When Rb3CoO3Br (P-1) is calculated with r²SCAN+U, the calculated band gap is 1.83 eV. When Cr2MoTe6 (P3m1) is calculated with r²SCAN, the V/N is 27.8 Å^3/atom. When LiBa2Ca3 (P63/mmc) is calculated with r²SCAN, the theoretical density is 2.27 g/cc and the E_coh is 1.95 eV atom⁻¹. When LiHoC2O6 (P3) is calculated with a learned potential, on a structure that the potential relaxed and DFT didn't, the volume of the MLFF-optimized structure without DFT optimization is 11.95 Å^3/atom, the formation energy from a machine-learning potential on its own relaxed structure without DFT relaxation is -2.301 eV atom⁻¹ and the MLP-predicted formation energy with respect to competing phases for a structure relaxed by the MLP only, without DFT is 103 meV atom⁻¹.